Calculated properties

Calculations on rhombohedral TaNbN₃ (space group No. 148) with r2SCAN yield a volume of 11.5 A^3/atom.
With r2SCAN, we obtain for spinel zinc cobaltite a mean linear thermal expansion coefficient at 300 K within the full quasi-harmonic approximation (r2SCAN) of 5.0 ×10⁻⁶ K⁻¹, a degree of cancellation of the positive thermal expansivity contribution by negative-γ phonon modes at T = 300 K (r2SCAN meta-GGA) of 1 % and a ratio of lattice thermal conductivity to coefficient of linear thermal expansion at 300 K (r2SCAN) of 11.78 MW/m.
With r2SCAN+rVV10, we obtain for GaSn2Ge2 (space group I-4) a net transport spin polarization along the majority-spin direction of 0.00 %, an rms group velocity of electrons at the Fermi energy of 6.77 10⁵ m/s, an ωp,min over all directions of 4.05 eV, a product of bulk resistivity and electron mean free path of 21.2 10⁻¹⁶ Ω m², a ρλ figure of merit along the optimum axis of 18.9 10⁻¹⁶ Ω m² and a highest ρλ among the transport axes of 22.5 10⁻¹⁶ Ω m².
With AMSET without the carriers' screening of phonons (r2SCAN's bands fitted to HSE06's, with spin-orbit coupling), we obtain for monoclinic ordered Sn₀.₅Ge₀.₅Te (space group No. 8) (temperature: 900, bands: hse06, carriers: electrons, doping: 19) a polar optical phonon (POP) fraction of intrinsic electron scattering at 900 K of 70 %, an electron POP scattering rate at 900 K (undoped crystal) of 57.1 per ps, an AMSET n-type conductivity at 900 K for n = 10¹⁹ cm⁻³ of 166 S/cm and a Seebeck coefficient calculated with AMSET at 900 K and an electron concentration of 10¹⁹ cm⁻³ of -346 μV K⁻¹.
With r2SCAN, we obtain for cubic Tl₂WO₃(TeO₃) (space group No. 198) a volume of 16.5 A^3/atom.
Calculations on rhombohedral ordered Mg₀.₅Cd₀.₅I₂ (space group No. 166) with Boltzmann equation in r2SCAN+rVV10 yield an off-diagonal share of the lattice thermal conductivity at 300 K from r2SCAN Boltzmann transport of 6.67 %, a κph anisotropy ratio (max/min, 300 K, r2SCAN-BTE) of 5.77, a vdW-corrected r2SCAN phonon thermal conductivity κph in the direction of poorest heat conduction at 300 K of 0.34 W/mK, an average frequency-normalised phonon broadening at 300 K from r2SCAN including dispersion interactions of 6.9 % and a κl,avg (300 K, phonon BTE, r2SCAN) of 1.42 W/mK.
Calculations on orthorhombic W₂IrB₂ (space group No. 58) with r2SCAN yield a volume of 11.2 A^3/atom.
With MPB, on r2SCAN with the gap of HSE06, we obtain for monoclinic LiAgSb₂Se₄ (space group No. 11) a smallest distance between the centers of two waveguides for 1550 nm light of 1048 nm.
With r2SCAN+rVV10, from the optical spectrum, we obtain for Ta2NbN4 (space group I4/mmm) a free-carrier plasma frequency ωp of 6.69 eV.
Calculations on LuTaP2 (space group P63/mmc) with r2SCAN yield a mass per unit volume of 9.68 g/cm^3, a signed distance to the hull of all other phases (positive above) of 175 meV/atom, a cohesive energy (E_coh) of 6.00 eV per atom and a DOS at the Fermi level of 0.03 per eV per atom.
Calculations on hexagonal Zr₃Ti₂Rh₃ (space group No. 193) with r2SCAN yield a formation energy from the elements of -0.69 eV per atom.
With linear response in r2SCAN, we obtain for ScW2C3 (space group R-3m) a λ of 1.02.
Calculations on tetragonal HfCuSi (space group No. 139) with r2SCAN yield a modulus of rigidity of 103 GPa and an elastic modulus of 254 GPa.
With r2SCAN+rVV10, we obtain for Zn2Sn2SbAs3 (space group C2) a mass per unit volume of 5.62 g/cm^3, a signed distance to the hull of all other phases (positive above) of 14 meV/atom and a cohesive energy (E_coh) of 2.98 eV per atom.
With r2SCAN, we obtain for a (11-1)-oriented monoclinic Pr₂Co₂Al surface (space group No. 15) an electron work function of 3.00 eV.
Calculations on orthorhombic perovskite zinc metagermanate with r2SCAN yield a phonon thermal conductivity κph in the direction where it is highest, from the Boltzmann equation with r2SCAN at 300 K of 7.21 W/mK.